Computed values

Compound & Symmetry & Functional & Plasma frequency ω$_{p}$ [eV] & Fermi velocity v$_{F}$ (rms) [×10⁵ m/s] & ρλ [×10⁻¹⁶ Ω m²] & Lowest Drude plasma frequency [eV] & Maximum Drude plasma frequency [eV] & Best-axis ρλ [×10⁻¹⁶ Ω m²] \\
\hline
Ca$_{6}$CuGa$_{5}$ & Cmmm & DFT-r2SCAN & 5.11 & 6.83 & 14.0 & 4.66 & 5.33 & 12.8 \\
Pd$_{2}$Cu$_{3}$Zn$_{3}$ & Pmmm & DFT-r2SCAN & 6.57 & 8.09 & 10.2 & 5.63 & 7.35 & 9.02 \\
Ca8PtZn2 & Cm & DFT-r2SCAN & 2.43 & 3.14 & 28.4 & 2.10 & 2.63 & 25.8 \\
La6CoPtIn2 & P-1 & DFT-r2SCAN & 2.21 & 2.91 & 31.6 & 1.77 & 2.55 & 25.2 \\
Ga$_{3}$Sn$_{2}$ & R$\bar{3}$m & DFT-r2SCAN & 9.74 & 13.5 & 7.38 & 9.72 & 9.75 & 7.28 \\
NiGe2 & C2/m & DFT-r2SCAN & 5.05 & 7.03 & 14.9 & 3.52 & 6.02 & 11.1 \\
MgPt$_{2}$Au & P4/mmm & DFT-r2SCAN & 5.57 & 5.71 & 10.2 & 5.33 & 5.69 & 10.0 \\
CrFe$_{5}$Ni$_{6}$ & C2/m & DFT-r2SCAN & 3.81 & 3.31 & 14.3 & 3.62 & 4.01 & 13.1 \\